First-principles data

With TM, we obtain for HfW2Sn in P2_1/m, monoclinic a calculated bandgap energy of 0.0 eV.